langasite-type Ca₃Ga₂Ge₄O₁₄
functional: r²SCAN
net magnetic moment: 0.00 μB per atom

Sc₄Ti₃WN₈ (scandium titanium tungsten nitride) in R3̄m
functional: GGA-PBEsol
volume: 10.1 Å³ per atom

KNaCa₃Co₈Ge₈ in I4mm
functional: r²SCAN+rVV10
density: 5.68 g/cm³
energy above competing phases: 42 meV/atom
cohesive energy: 4.16 eV/atom
states at Fermi level: 0.35 per eV per atom

HfSnO₄ (hafnium tin oxide) in Cmmm
functional: HSE
calculated least direct gap: 4.12 eV